Calculated properties

[LAK on r²SCAN geometries] InGaZnO4 quenched into the amorphous state at 3 K ps⁻¹, In atom (neighbours O at 2.09, 2.13, 2.24, 2.26, 2.27 and 2.29 Å; nearest metal Ga at 3.07 Å; 4.62 Å from the defect) at an O vacancy (charge +1; the missing O was bonded to 3 In; nearest metals In at 1.8 Å, In at 2.3 Å, In at 2.4 Å, Ga at 2.9 Å and Ga at 3.5 Å) (remark: a learned potential made the glass; it may ionize in a larger cell; this form is never the stable one in HSE06): net s spin on the atom (in its PAW sphere) = 0.004 electrons, net p spin on the atom (in its PAW sphere) = 0.001 electrons, net d spin on the atom (in its PAW sphere) = 0.000 electrons